Simulation summary

VZr2S2Se4 (P3m1, #156)
functional: PBEsol+DMFT
largest lasting moment of a d shell in the paramagnet: 1.060 μB
largest instantaneous moment of a d shell: 2.013 μB
mass enhancement of the quasiparticles: 1.958